Relaxed structures from a DFT study of these cases:
- RuO4 adsorbed on bare Cu(100)
- the reaction RuO4 → RuO3* + O* on bare Cu(100)

They can include metastable forms and reference structures, such as a clean host or a free molecule. Learned potentials proposed many of the starting structures, and made any amorphous part.

A slab (Cu64O4Ru), relaxed in r2SCAN+rVV10 with the first 32 atoms held:
69
Lattice="10.07 0 0 0 10.07 0 0 0 22.5" pbc="T T F"
Cu 1.259 1.259 6
Cu 3.776 1.259 6
Cu 6.294 1.259 6
Cu 8.811 1.259 6
Cu 1.259 3.776 6
Cu 3.776 3.776 6
Cu 6.294 3.776 6
Cu 8.811 3.776 6
Cu 1.259 6.294 6
Cu 3.776 6.294 6
Cu 6.294 6.294 6
Cu 8.811 6.294 6
Cu 1.259 8.811 6
Cu 3.776 8.811 6
Cu 6.294 8.811 6
Cu 8.811 8.811 6
Cu 0 0 7.78
Cu 2.518 0 7.78
Cu 5.035 0 7.78
Cu 7.552 0 7.78
Cu 0 2.518 7.78
Cu 2.518 2.518 7.78
Cu 5.035 2.518 7.78
Cu 7.552 2.518 7.78
Cu 0 5.035 7.78
Cu 2.518 5.035 7.78
Cu 5.035 5.035 7.78
Cu 7.552 5.035 7.78
Cu 0 7.552 7.78
Cu 2.518 7.552 7.78
Cu 5.035 7.552 7.78
Cu 7.552 7.552 7.78
Cu 8.811 3.778 9.54
Cu 1.234 1.273 9.601
Cu 3.776 1.257 9.57
Cu 6.319 1.273 9.601
Cu 8.811 1.276 9.598
Cu 1.246 3.761 9.563
Cu 3.776 3.766 9.552
Cu 6.306 3.761 9.563
Cu 1.254 6.305 9.555
Cu 3.776 6.301 9.553
Cu 6.298 6.306 9.555
Cu 8.811 6.306 9.572
Cu 1.235 8.797 9.594
Cu 3.777 8.829 9.56
Cu 6.318 8.797 9.594
Cu 8.811 8.775 9.624
Cu 2.514 0.007 11.304
Cu 5.039 0.007 11.304
Cu 2.526 2.52 11.301
Cu 5.027 2.521 11.301
Cu 0.094 5.005 11.262
Cu 2.56 5.028 11.276
Cu 4.99 5.028 11.276
Cu 7.457 5.005 11.262
Cu 2.553 7.569 11.284
Cu 5 7.57 11.284
Cu 0 10.064 11.313
Cu 7.553 10.065 11.313
Cu 0.014 2.509 11.433
Cu 7.539 2.51 11.433
Cu 0.033 7.573 11.458
Cu 7.52 7.573 11.459
O 8.813 3.573 12.621
O 0.105 6.141 12.803
O 7.456 6.139 12.805
Ru 8.817 5.191 13.719
O 8.825 5.159 15.379

A slab (Cu64O4Ru), relaxed in r2SCAN+rVV10 with the first 32 atoms held:
69
Lattice="10.07 0 0 0 10.07 0 0 0 22.5" pbc="T T F"
Cu 1.259 1.259 6
Cu 3.776 1.259 6
Cu 6.294 1.259 6
Cu 8.811 1.259 6
Cu 1.259 3.776 6
Cu 3.776 3.776 6
Cu 6.294 3.776 6
Cu 8.811 3.776 6
Cu 1.259 6.294 6
Cu 3.776 6.294 6
Cu 6.294 6.294 6
Cu 8.811 6.294 6
Cu 1.259 8.811 6
Cu 3.776 8.811 6
Cu 6.294 8.811 6
Cu 8.811 8.811 6
Cu 0 0 7.78
Cu 2.518 0 7.78
Cu 5.035 0 7.78
Cu 7.552 0 7.78
Cu 0 2.518 7.78
Cu 2.518 2.518 7.78
Cu 5.035 2.518 7.78
Cu 7.552 2.518 7.78
Cu 0 5.035 7.78
Cu 2.518 5.035 7.78
Cu 5.035 5.035 7.78
Cu 7.552 5.035 7.78
Cu 0 7.552 7.78
Cu 2.518 7.552 7.78
Cu 5.035 7.552 7.78
Cu 7.552 7.552 7.78
Cu 3.775 3.776 9.54
Cu 1.247 1.263 9.555
Cu 3.792 1.271 9.562
Cu 6.28 1.284 9.602
Cu 8.826 1.282 9.594
Cu 1.246 3.776 9.571
Cu 6.277 3.776 9.6
Cu 8.848 3.776 9.625
Cu 1.247 6.289 9.555
Cu 3.792 6.281 9.563
Cu 6.28 6.268 9.602
Cu 8.826 6.27 9.594
Cu 1.252 8.811 9.553
Cu 3.786 8.811 9.553
Cu 6.295 8.811 9.569
Cu 8.793 8.811 9.559
Cu 7.545 0.003 11.304
Cu 2.548 2.425 11.261
Cu 7.559 2.517 11.314
Cu 7.559 5.035 11.314
Cu 2.548 5.127 11.261
Cu 7.545 7.549 11.305
Cu 2.524 7.595 11.276
Cu 5.032 7.561 11.301
Cu 10.052 7.588 11.285
Cu 2.524 10.027 11.276
Cu 10.052 10.035 11.284
Cu 5.032 10.061 11.301
Cu 5.044 2.504 11.434
Cu 5.044 5.049 11.433
Cu 10.051 2.484 11.459
Cu 10.051 5.069 11.459
O 3.981 3.779 12.625
O 1.413 2.414 12.803
O 1.415 5.134 12.803
Ru 2.361 3.772 13.72
O 2.394 3.765 15.38

A slab (Cu64O4Ru), relaxed in r2SCAN+rVV10 with the first 32 atoms held:
69
Lattice="10.07 0 0 0 10.07 0 0 0 22.5" pbc="T T F"
Cu 1.259 1.259 6
Cu 3.776 1.259 6
Cu 6.294 1.259 6
Cu 8.811 1.259 6
Cu 1.259 3.776 6
Cu 3.776 3.776 6
Cu 6.294 3.776 6
Cu 8.811 3.776 6
Cu 1.259 6.294 6
Cu 3.776 6.294 6
Cu 6.294 6.294 6
Cu 8.811 6.294 6
Cu 1.259 8.811 6
Cu 3.776 8.811 6
Cu 6.294 8.811 6
Cu 8.811 8.811 6
Cu 0 0 7.78
Cu 2.518 0 7.78
Cu 5.035 0 7.78
Cu 7.552 0 7.78
Cu 0 2.518 7.78
Cu 2.518 2.518 7.78
Cu 5.035 2.518 7.78
Cu 7.552 2.518 7.78
Cu 0 5.035 7.78
Cu 2.518 5.035 7.78
Cu 5.035 5.035 7.78
Cu 7.552 5.035 7.78
Cu 0 7.552 7.78
Cu 2.518 7.552 7.78
Cu 5.035 7.552 7.78
Cu 7.552 7.552 7.78
Cu 3.776 6.292 9.539
Cu 8.812 1.241 9.559
Cu 1.283 1.274 9.594
Cu 3.777 1.296 9.625
Cu 6.271 1.273 9.593
Cu 1.263 3.765 9.555
Cu 3.776 3.764 9.572
Cu 6.288 3.765 9.556
Cu 8.811 3.77 9.554
Cu 1.271 6.309 9.563
Cu 6.281 6.31 9.563
Cu 8.811 6.304 9.553
Cu 1.284 8.798 9.601
Cu 3.777 8.794 9.599
Cu 6.269 8.797 9.601
Cu 8.812 8.812 9.569
Cu 2.518 0.006 11.313
Cu 5.036 0.006 11.313
Cu 7.588 2.499 11.285
Cu 10.036 2.5 11.285
Cu 7.594 5.041 11.277
Cu 10.025 5.042 11.276
Cu 2.423 5.065 11.263
Cu 5.125 5.066 11.262
Cu 7.563 7.549 11.301
Cu 10.062 7.55 11.301
Cu 0.004 10.063 11.304
Cu 7.549 10.062 11.304
Cu 2.504 7.561 11.433
Cu 5.051 7.562 11.433
Cu 2.485 2.498 11.459
Cu 5.07 2.498 11.459
O 3.777 6.496 12.622
O 2.42 3.928 12.803
O 5.14 3.931 12.805
Ru 3.78 4.876 13.721
O 3.782 4.91 15.382

A slab (Cu64O4Ru), relaxed in r2SCAN+rVV10 with the first 32 atoms held:
69
Lattice="10.07 0 0 0 10.07 0 0 0 22.5" pbc="T T F"
Cu 1.259 1.259 6
Cu 3.776 1.259 6
Cu 6.294 1.259 6
Cu 8.811 1.259 6
Cu 1.259 3.776 6
Cu 3.776 3.776 6
Cu 6.294 3.776 6
Cu 8.811 3.776 6
Cu 1.259 6.294 6
Cu 3.776 6.294 6
Cu 6.294 6.294 6
Cu 8.811 6.294 6
Cu 1.259 8.811 6
Cu 3.776 8.811 6
Cu 6.294 8.811 6
Cu 8.811 8.811 6
Cu 0 0 7.78
Cu 2.518 0 7.78
Cu 5.035 0 7.78
Cu 7.552 0 7.78
Cu 0 2.518 7.78
Cu 2.518 2.518 7.78
Cu 5.035 2.518 7.78
Cu 7.552 2.518 7.78
Cu 0 5.035 7.78
Cu 2.518 5.035 7.78
Cu 5.035 5.035 7.78
Cu 7.552 5.035 7.78
Cu 0 7.552 7.78
Cu 2.518 7.552 7.78
Cu 5.035 7.552 7.78
Cu 7.552 7.552 7.78
Cu 1.271 1.275 9.581
Cu 3.777 1.276 9.574
Cu 6.281 1.275 9.582
Cu 8.811 1.254 9.563
Cu 1.292 3.777 9.602
Cu 3.776 3.784 9.606
Cu 6.261 3.777 9.603
Cu 8.811 3.774 9.558
Cu 1.267 6.285 9.569
Cu 3.777 6.262 9.6
Cu 6.285 6.285 9.57
Cu 8.812 6.293 9.572
Cu 1.251 8.809 9.561
Cu 3.776 8.809 9.554
Cu 6.302 8.81 9.561
Cu 8.811 8.816 9.569
Cu 0.002 0.003 11.301
Cu 7.551 0.004 11.301
Cu 7.574 2.515 11.296
Cu 10.048 2.514 11.296
Cu 7.59 5.027 11.307
Cu 10.035 5.027 11.308
Cu 2.518 7.587 11.296
Cu 5.034 7.587 11.297
Cu 7.555 7.556 11.293
Cu 10.066 7.556 11.293
Cu 2.511 10.033 11.284
Cu 5.042 10.033 11.284
Cu 2.467 2.457 11.398
Cu 5.084 2.458 11.398
Cu 2.44 5.105 11.395
Cu 5.115 5.106 11.396
O 3.775 2.691 12.825
O 2.362 5.043 13.262
O 5.186 5.044 13.264
Ru 3.774 4.163 13.955
O 3.773 3.75 15.578

A slab (Cu64O4Ru), relaxed in r2SCAN+rVV10 with the first 32 atoms held:
69
Lattice="10.07 0 0 0 10.07 0 0 0 22.5" pbc="T T F"
Cu 1.259 1.259 6
Cu 3.776 1.259 6
Cu 6.294 1.259 6
Cu 8.811 1.259 6
Cu 1.259 3.776 6
Cu 3.776 3.776 6
Cu 6.294 3.776 6
Cu 8.811 3.776 6
Cu 1.259 6.294 6
Cu 3.776 6.294 6
Cu 6.294 6.294 6
Cu 8.811 6.294 6
Cu 1.259 8.811 6
Cu 3.776 8.811 6
Cu 6.294 8.811 6
Cu 8.811 8.811 6
Cu 0 0 7.78
Cu 2.518 0 7.78
Cu 5.035 0 7.78
Cu 7.552 0 7.78
Cu 0 2.518 7.78
Cu 2.518 2.518 7.78
Cu 5.035 2.518 7.78
Cu 7.552 2.518 7.78
Cu 0 5.035 7.78
Cu 2.518 5.035 7.78
Cu 5.035 5.035 7.78
Cu 7.552 5.035 7.78
Cu 0 7.552 7.78
Cu 2.518 7.552 7.78
Cu 5.035 7.552 7.78
Cu 7.552 7.552 7.78
Cu 3.771 3.767 9.517
Cu 6.3 3.767 9.517
Cu 1.281 1.275 9.599
Cu 3.783 1.277 9.595
Cu 6.289 1.276 9.595
Cu 8.79 1.274 9.599
Cu 1.274 3.768 9.584
Cu 8.796 3.768 9.584
Cu 1.271 6.278 9.584
Cu 3.76 6.311 9.553
Cu 6.309 6.31 9.553
Cu 8.797 6.278 9.584
Cu 1.259 8.813 9.567
Cu 3.792 8.795 9.593
Cu 6.278 8.794 9.593
Cu 8.811 8.812 9.567
Cu 5.033 5.079 11.149
Cu 0.001 2.519 11.3
Cu -0.001 5.042 11.291
Cu 0 7.547 11.301
Cu 2.489 7.565 11.306
Cu 7.58 7.563 11.306
Cu 0 10.066 11.306
Cu 2.52 10.057 11.304
Cu 5.035 10.052 11.301
Cu 7.55 10.055 11.304
Cu 2.519 2.495 11.412
Cu 5.037 2.479 11.376
Cu 7.555 2.493 11.412
Cu 2.468 5.042 11.381
Cu 7.599 5.039 11.38
Cu 5.033 7.57 11.473
O 3.679 3.863 12.485
O 6.391 3.854 12.485
O 5.044 6.227 12.849
Ru 5.037 4.559 13.729
O 5.04 4.32 15.366

A slab (Cu64O4Ru), relaxed in r2SCAN+rVV10 with the first 32 atoms held:
69
Lattice="10.07 0 0 0 10.07 0 0 0 22.5" pbc="T T F"
Cu 1.259 1.259 6
Cu 3.776 1.259 6
Cu 6.294 1.259 6
Cu 8.811 1.259 6
Cu 1.259 3.776 6
Cu 3.776 3.776 6
Cu 6.294 3.776 6
Cu 8.811 3.776 6
Cu 1.259 6.294 6
Cu 3.776 6.294 6
Cu 6.294 6.294 6
Cu 8.811 6.294 6
Cu 1.259 8.811 6
Cu 3.776 8.811 6
Cu 6.294 8.811 6
Cu 8.811 8.811 6
Cu 0 0 7.78
Cu 2.518 0 7.78
Cu 5.035 0 7.78
Cu 7.552 0 7.78
Cu 0 2.518 7.78
Cu 2.518 2.518 7.78
Cu 5.035 2.518 7.78
Cu 7.552 2.518 7.78
Cu 0 5.035 7.78
Cu 2.518 5.035 7.78
Cu 5.035 5.035 7.78
Cu 7.552 5.035 7.78
Cu 0 7.552 7.78
Cu 2.518 7.552 7.78
Cu 5.035 7.552 7.78
Cu 7.552 7.552 7.78
Cu 3.776 3.778 9.539
Cu 1.284 1.273 9.601
Cu 3.777 1.275 9.599
Cu 6.269 1.273 9.601
Cu 8.811 1.258 9.569
Cu 1.271 3.761 9.563
Cu 6.281 3.76 9.563
Cu 8.811 3.766 9.553
Cu 1.263 6.306 9.555
Cu 3.776 6.306 9.572
Cu 6.288 6.305 9.557
Cu 8.811 6.301 9.554
Cu 1.283 8.797 9.594
Cu 3.776 8.774 9.625
Cu 6.27 8.796 9.594
Cu 8.811 8.829 9.559
Cu 0.004 0.007 11.304
Cu 7.549 0.008 11.304
Cu 7.562 2.521 11.301
Cu 10.063 2.521 11.301
Cu 2.424 5.005 11.262
Cu 5.126 5.002 11.263
Cu 7.595 5.029 11.277
Cu 10.027 5.029 11.277
Cu 7.587 7.57 11.285
Cu 10.035 7.57 11.284
Cu 2.518 10.064 11.314
Cu 5.035 10.063 11.314
Cu 2.505 2.51 11.432
Cu 5.05 2.507 11.435
Cu 2.484 7.572 11.459
Cu 5.069 7.572 11.459
O 3.782 3.573 12.626
O 2.417 6.139 12.804
O 5.138 6.14 12.804
Ru 3.778 5.193 13.721
O 3.775 5.161 15.381

A slab (Cu64O4Ru, net moment 0.9 μB), relaxed in r2SCAN+rVV10 with the first 32 atoms held:
69
Lattice="10.07 0 0 0 10.07 0 0 0 22.5" pbc="T T F"
Cu 1.259 1.259 6
Cu 3.776 1.259 6
Cu 6.294 1.259 6
Cu 8.811 1.259 6
Cu 1.259 3.776 6
Cu 3.776 3.776 6
Cu 6.294 3.776 6
Cu 8.811 3.776 6
Cu 1.259 6.294 6
Cu 3.776 6.294 6
Cu 6.294 6.294 6
Cu 8.811 6.294 6
Cu 1.259 8.811 6
Cu 3.776 8.811 6
Cu 6.294 8.811 6
Cu 8.811 8.811 6
Cu 0 0 7.78
Cu 2.518 0 7.78
Cu 5.035 0 7.78
Cu 7.552 0 7.78
Cu 0 2.518 7.78
Cu 2.518 2.518 7.78
Cu 5.035 2.518 7.78
Cu 7.552 2.518 7.78
Cu 0 5.035 7.78
Cu 2.518 5.035 7.78
Cu 5.035 5.035 7.78
Cu 7.552 5.035 7.78
Cu 0 7.552 7.78
Cu 2.518 7.552 7.78
Cu 5.035 7.552 7.78
Cu 7.552 7.552 7.78
Cu 3.774 3.776 9.548
Cu 1.246 1.263 9.555
Cu 3.791 1.271 9.562
Cu 6.28 1.283 9.6
Cu 8.826 1.283 9.595
Cu 1.25 3.776 9.574
Cu 6.277 3.776 9.598
Cu 8.847 3.776 9.622
Cu 1.247 6.289 9.556
Cu 3.791 6.281 9.563
Cu 6.28 6.269 9.6
Cu 8.826 6.27 9.595
Cu 1.251 8.811 9.552
Cu 3.787 8.811 9.55
Cu 6.296 8.811 9.569
Cu 8.793 8.811 9.56
Cu 7.545 0.004 11.304
Cu 2.549 2.417 11.265
Cu 7.557 2.518 11.312
Cu 7.557 5.034 11.312
Cu 2.549 5.136 11.266
Cu 7.545 7.549 11.305
Cu 2.524 7.599 11.274
Cu 5.031 7.56 11.299
Cu 10.054 7.586 11.285
Cu 2.524 10.024 11.274
Cu 10.054 10.037 11.285
Cu 5.032 10.062 11.299
Cu 5.045 2.504 11.432
Cu 5.046 5.048 11.432
Cu 10.047 2.49 11.459
Cu 10.046 5.062 11.458
O 4.003 3.776 12.659
O 1.405 2.426 12.805
O 1.402 5.125 12.806
Ru 2.376 3.776 13.709
O 2.331 3.766 15.372

A slab (Cu64O4Ru, net moment 1.7 μB), relaxed in r2SCAN+rVV10 with the first 32 atoms held:
69
Lattice="10.07 0 0 0 10.07 0 0 0 22.5" pbc="T T F"
Cu 1.259 1.259 6
Cu 3.776 1.259 6
Cu 6.294 1.259 6
Cu 8.811 1.259 6
Cu 1.259 3.776 6
Cu 3.776 3.776 6
Cu 6.294 3.776 6
Cu 8.811 3.776 6
Cu 1.259 6.294 6
Cu 3.776 6.294 6
Cu 6.294 6.294 6
Cu 8.811 6.294 6
Cu 1.259 8.811 6
Cu 3.776 8.811 6
Cu 6.294 8.811 6
Cu 8.811 8.811 6
Cu 0 0 7.78
Cu 2.518 0 7.78
Cu 5.035 0 7.78
Cu 7.552 0 7.78
Cu 0 2.518 7.78
Cu 2.518 2.518 7.78
Cu 5.035 2.518 7.78
Cu 7.552 2.518 7.78
Cu 0 5.035 7.78
Cu 2.518 5.035 7.78
Cu 5.035 5.035 7.78
Cu 7.552 5.035 7.78
Cu 0 7.552 7.78
Cu 2.518 7.552 7.78
Cu 5.035 7.552 7.78
Cu 7.552 7.552 7.78
Cu 1.282 3.768 9.549
Cu 6.309 6.302 9.55
Cu 3.772 8.816 9.539
Cu 1.277 1.279 9.599
Cu 3.756 1.276 9.59
Cu 6.281 1.274 9.563
Cu 8.839 1.271 9.576
Cu 3.77 3.767 9.587
Cu 6.287 3.777 9.579
Cu 8.804 3.795 9.601
Cu 1.26 6.261 9.596
Cu 3.748 6.284 9.558
Cu 8.801 6.259 9.628
Cu 1.252 8.799 9.557
Cu 6.306 8.819 9.555
Cu 8.812 8.807 9.556
Cu 5.013 5.182 11.248
Cu 7.557 0 11.292
Cu 7.572 2.472 11.275
Cu 2.522 7.549 11.289
Cu 0 7.569 11.298
Cu 5.026 7.626 11.268
Cu 7.558 7.579 11.294
Cu 2.517 10.004 11.286
Cu 5.047 10.044 11.282
Cu 10.069 10.065 11.291
Cu 5.077 2.437 11.357
Cu 10.04 2.491 11.384
Cu 10.019 5.071 11.4
Cu 2.516 2.409 11.496
Cu 2.56 5.048 11.47
Cu 7.511 5.029 11.463
O 1.189 3.8 12.141
O 6.079 4.848 12.88
O 3.956 2.544 12.954
Ru 4.411 4.253 13.448
O 3.491 5.165 14.529

A slab (Cu64O4Ru, net moment 0.4 μB), relaxed in r2SCAN+rVV10 with the first 32 atoms held:
69
Lattice="10.07 0 0 0 10.07 0 0 0 22.5" pbc="T T F"
Cu 1.259 1.259 6
Cu 3.776 1.259 6
Cu 6.294 1.259 6
Cu 8.811 1.259 6
Cu 1.259 3.776 6
Cu 3.776 3.776 6
Cu 6.294 3.776 6
Cu 8.811 3.776 6
Cu 1.259 6.294 6
Cu 3.776 6.294 6
Cu 6.294 6.294 6
Cu 8.811 6.294 6
Cu 1.259 8.811 6
Cu 3.776 8.811 6
Cu 6.294 8.811 6
Cu 8.811 8.811 6
Cu 0 0 7.78
Cu 2.518 0 7.78
Cu 5.035 0 7.78
Cu 7.552 0 7.78
Cu 0 2.518 7.78
Cu 2.518 2.518 7.78
Cu 5.035 2.518 7.78
Cu 7.552 2.518 7.78
Cu 0 5.035 7.78
Cu 2.518 5.035 7.78
Cu 5.035 5.035 7.78
Cu 7.552 5.035 7.78
Cu 0 7.552 7.78
Cu 2.518 7.552 7.78
Cu 5.035 7.552 7.78
Cu 7.552 7.552 7.78
Cu 1.254 3.781 9.501
Cu 3.775 8.81 9.55
Cu 8.815 8.816 9.543
Cu 1.26 1.269 9.566
Cu 3.777 1.287 9.609
Cu 6.288 1.269 9.568
Cu 8.81 1.295 9.602
Cu 3.781 3.758 9.591
Cu 6.307 3.776 9.592
Cu 8.79 3.777 9.61
Cu 1.26 6.287 9.575
Cu 3.769 6.266 9.587
Cu 6.308 6.279 9.566
Cu 8.814 6.27 9.598
Cu 1.261 8.814 9.563
Cu 6.291 8.806 9.563
Cu 5.006 5.057 11.317
Cu 0 7.574 11.286
Cu 2.525 7.561 11.29
Cu 5.032 7.553 11.289
Cu 7.557 7.599 11.291
Cu 5.025 10.025 11.289
Cu 7.566 10.033 11.285
Cu 2.516 10.059 11.29
Cu 10.067 10.066 11.285
Cu 7.576 2.448 11.404
Cu 2.52 2.495 11.367
Cu 4.997 2.47 11.42
Cu 10.057 2.497 11.367
Cu 0.003 5.075 11.373
Cu 2.529 5.064 11.382
Cu 7.587 5.121 11.417
O 1.252 3.774 12.134
O 6.29 2.344 12.866
O 7.646 4.903 13.298
Ru 6.036 4.136 13.387
O 4.782 4.522 14.423
